Simulation summary

## amorphous In-Ga-O with In:Ga = 1:5, Ga atom (bonded to 4 O; 3.33 Å from the defect) at an O vacancy (charge 0; the missing O was bonded to 1 In and 2 Ga; nearest metals Ga at 1.4 Å, In at 2.0 Å, Ga at 2.7 Å, Ga at 2.9 Å and Ga at 3.3 Å)
HSE06 on r²SCAN geometries results
remark: such values missed their lab check; a learned potential made the glass
⁷¹Ga NMR quadrupolar coupling parameter C_Q: -20.6 MHz